- cubic CoAl in Pm3̄m, No. 221, freestanding (111) thin film (t = 1.87 nm), 23 atomic layers thick, Al-terminated top and bottom, current in the [101̄] direction at 300 K, site-projected within atomic spheres: PBEsol share of the ballistic conductance (layer 11 from the top, Al) 0.2 %
- tetragonal NbP in I4₁md, No. 109, freestanding (112) thin film (t = 0.66 nm), asymmetric slab of 6 atomic layers, ordered N adlayer of 3.4 atoms/nm² on the Nb-terminated top surface, T = 300 K, transport along [11̄0], projected onto atomic spheres: r2SCAN (remark: magnetic here, unlike the bulk, perhaps spuriously; functionals differ widely on its moments) share of the ballistic conductance (on the adsorbed N) 1.4 %, share of the ballistic conductance (layer 1 from the top, Nb) 33.5 %, share of the ballistic conductance (layer 2 from the top, P) 2.1 %, share of the ballistic conductance (layer 3 from the top, Nb) 15.7 %, share of the ballistic conductance (layer 4 from the top, P) 1.1 %, share of the ballistic conductance (layer 5 from the top, Nb) 42.5 %
- cubic Nb in Im3̄m, No. 229, freestanding (110) thin film (t = 1.17 nm), 5-atomic-layer slab, ordered H adsorption on the top side at 6.4 × 10¹⁴ atoms/cm², conduction along [11̄1̄] at 300 K, site-projected within atomic spheres: r2SCAN share of the ballistic conductance (on the adsorbed H) 0.1 %, share of the ballistic conductance (layer 1 from the top) 19.5 %, share of the ballistic conductance (layer 2 from the top) 17.7 %, share of the ballistic conductance (layer 3 from the top) 22.0 %, share of the ballistic conductance (layer 4 from the top) 17.9 %, share of the ballistic conductance (layer 5 from the top) 22.8 %
- cubic Mo₃Al in Pm3̄n, No. 223, freestanding (100) thin film (t = 1.42 nm), 11-atomic-layer film at 300 K, mixed Al–Mo termination at each surface, current flow along the less conducting <100> direction in the film plane, from atomic-sphere projection weights: r2SCAN share of the ballistic conductance (layer 7 from the top, Al/Mo) 8.9 %, share of the ballistic conductance (layer 8 from the top, Mo) 4.9 %, share of the ballistic conductance (layer 9 from the top, Al/Mo) 8.1 %, share of the ballistic conductance (layer 10 from the top, Mo) 5.9 %, share of the ballistic conductance (layer 11 from the top, Al/Mo) 18.3 %